When Ru(cyclo[CH2CHCHCHCHCH])(cymene) adsorbed on Ru(10-11) (cymene: p-cymene) is calculated with rev-vdW-DF2, the shortest bond from adsorbate Ru to surface Ru is 2.44 Å, the smallest bond length between C of the adsorbate and Ru of the surface is 2.15 Å, the smallest bond length between H of the adsorbate and Ru of the surface is 2.01 Å, the longest C-C bond length in the adsorbate is 1.54 Å, the maximum Ru–C bond distance in the adsorbate is 2.43 Å and the maximum Ru–H bond distance in the adsorbate is 1.95 Å.